Simulation summary

[r2SCAN] intermetallic NbPd6Cu in Amm2, +3% biaxial strain in the (010) plane: DOS near E_F (about ±0.4 eV) = 0.695 states/eV per atom, E(ε) − E(0) = 24.85 meV atom⁻¹, mean in-plane stress σ_∥ (positive = tensile) = 8.583 GPa